{"formula": "rhombohedral diantimony tritelluride", "case": "Ti in an interstitial position", "xc": "r2SCAN+rVV10", "closest titanium–tellurium distance, charge state +3 [Å]": 2.67}